Simulation summary

compound	theory	remark	result
I4/mmm Y2BiO2(001) on I-4 Cu2ZnSnSe4(100)	r²SCAN+rVV10 with HSE06 band edges	this method failed a lab check: a barrier's change between two metals on one substrate	n-type Schottky barrier height 0.47 eV; p-type Schottky barrier height 0.29 eV
cubic CoSi2(110)/monoclinic ZnAs2(100) interface	r²SCAN+rVV10 with HSE06 band edges	this method failed a lab check: a barrier's change between two metals on one substrate	n-type Schottky barrier height 0.56 eV; p-type Schottky barrier height 0.32 eV
bcc Cr(110)/monoclinic As2Te3(001) interface	r²SCAN+rVV10	this method failed a lab check: work of separation	ideal work of separation (W_sep) 2.39 J/m2
monoclinic TaAs2(20-1)/orthorhombic Sr2Sn(001) interface	r²SCAN+rVV10	this method failed a lab check: work of separation	ideal work of separation (W_sep) 1.60 J/m2
crystalline TaZr on amorphous HfSiO4 with 7 O/nm² between them	r2SCAN meta-GGA	a learned potential made the glass; this method failed its lab check	effective gate work function φ_m,eff 4.017 eV
Ta2Si on top of Si(111), with C segregated at the interface	r²SCAN with HSE06 band edges	this method failed its lab check	n-type Schottky barrier height 0.51 eV; p-type Schottky barrier height 0.61 eV
cubic InSb(110)/rhombohedral BaTiO3(11-20) interface	r²SCAN+rVV10	-	ideal work of separation (W_sep) 0.60 J/m2; shortest interatomic distance across the interface 2.13 Å; dipole-induced potential shift at the interface 0.72 eV
orthorhombic ScSi(010)/orthorhombic Rb2ZnCl4(001) interface	r²SCAN+rVV10	this method failed a lab check: work of separation	ideal work of separation (W_sep) 0.38 J/m2